C vacancy near the interface of nitrided SiO2 on the polar faces of 4H-SiC, 3.2 Å into the 4H-SiC from interface 2, the C face, (000-1), of 4H-SiC against nitrided SiO2, at a site bonded to 4 Si
functional: TASK
remark: one site in one model; includes a wider rearrangement of the stack; the carrier is trapped on other atoms nearby; involves a charge that breaks a bond of the interface's own; the same calculation in HSE06 missed its lab check
ε(+1/0) − E_VBM, 4H-SiC: 0.86 eV
ε(0/-1) − E_VBM, 4H-SiC: 2.29 eV

4H-silicon carbide, Er replacing Si, 4H, Si(k) site, charge state +1, 2 unpaired electrons, free-carrier scattering neglected, directionally averaged
functional: r2SCAN + T-matrix and Boltzmann transport
remark: this method missed its lab check on dopants that give free carriers; the defect's scattering is probably a little low; leaves out scattering by the defect's spin or reorientation; rough, as its electronic state depends on the k-points; sensitive to a small gap between the defect's levels
lattice contribution to the thermal conductivity at 300 K with 1 × 10¹⁷ defects per cm³: 424 W m⁻¹ K⁻¹
lattice thermal conductivity at 300 K for a defect concentration of 1 × 10¹⁸ cm⁻³: 395 W m⁻¹ K⁻¹
lattice heat conductivity for 1 × 10¹⁹ defects per cubic centimeter at 300 K: 294 W m⁻¹ K⁻¹
lattice thermal conductivity (LTC) with 1 × 10^20 defects/cm^3 at T = 300 K: 122 W m⁻¹ K⁻¹

wet-chemical oxidation of the Ge-H bond in a Ge(SiH3)2(OH)-H cluster representing SiGe by aqueous HO2⁻, one-step oxidation, [etchant] = 1 M, 3 extra explicit H2O
functional: r2SCAN-D4/SMD//B3LYP-D4
remark: this method missed its lab check; the change with temperature is unreliable; ωB97M-V's barriers for Ge and SiGe are far above those from measured etch rates
lg(k/s⁻¹) per bond from Eyring theory at 80 °C and c(etchant) = 1 mol/L: 2.2

Si(111), with one H on each top Si atom, after 5.2 exchanges per nm² of H for Cl, one impact of a neutral 50 eV Ar atom, incident along the normal, on a line that passes 1.16 Å from Cl 2.0 Å above the top and 1.16 Å from Si 0.1 Å below the top, slab at 0 K, depths below the host's highest atom, negative above it
functional: r2SCAN molecular dynamics
remark: one trajectory, not a mean
projectile's kinetic energy 0.8 fs into the simulation: 50.01 eV
projectile's kinetic energy 5 fs into the simulation: 49.94 eV
projectile's kinetic energy 9.2 fs into the simulation: 49.15 eV
projectile's kinetic energy 13.5 fs into the simulation: 44.87 eV
projectile's kinetic energy 18.1 fs into the simulation: 34.65 eV
projectile's kinetic energy 19.1 fs into the simulation: 32.79 eV

reaction CoCp(CO)* → Co(CO)* + (Cp)* on Co(0001)
functional: harmonic transition-state theory on RPBE//rev-vdW-DF2
remark: a ligand is bound by another atom than usual; the saddle has no imaginary mode on a rigid slab; the barrier may be far too high, as the path may not begin at the reactant's lowest pose
log₁₀(k_−1/s⁻¹), reverse step, per site with θ = 1 for each reacting adsorbate, T = 300 °C: 9.7

amorphous In-Ga oxide (In:Ga = 1:5), O atom (bonded to 3 Ga; 3.26 Å from the defect) at an O vacancy (charge +2; the missing O was bonded to 3 Ga; nearest metals Ga at 1.8 Å, Ga at 2.0 Å, Ga at 2.3 Å, Ga at 2.5 Å and Ga at 3.2 Å)
functional: r²SCAN
remark: not checked against measurements; a learned potential made the glass; includes a lasting rearrangement of the glass; without the cell's charged background, about 0.2 eV higher per unit of positive charge; with the core hole its sign may differ
initial-state ΔBE(O 1s) vs. the O mean in the defect-free film: 0.52 eV
O 1s BE shift (initial state only, same atom, defective minus pristine): 0.11 eV

the product complex of the gas-phase ligand exchange Cu(acac)2 + AlI3 → Cu(acac)I + Al(acac)I2, doublet; acac: acetylacetonate
functional: PBE0-D3(BJ)//ωB97X-D3(BJ)
remark: not checked against measurements
ΔH_298 with respect to the isolated reactants: -189.1 kJ mol⁻¹

splitting of surface-bound CH3CH2I into surface-bound C2H5 and one I adatom on Ru(0001) with C6H5C2H5 preadsorbed at an areal density of 1.3 nm⁻², 1.59 nm² cell, PhEt: ethylbenzene
functional: harmonic transition-state theory on optB88-vdW//rev-vdW-DF2
remark: the same calculation in rev-vdW-DF2 missed its lab check on clean surfaces' barriers
log10 of the forward rate constant in s⁻¹ at 200 °C: 9.9
log10 of the forward rate constant in s⁻¹ at 300 °C: 10.5
log10 of the forward rate constant in s⁻¹ at 400 °C: 10.9
log₁₀(k_−1/s⁻¹), reverse step, per site with θ = 1 for each reacting adsorbate, T = 300 °C: -1.4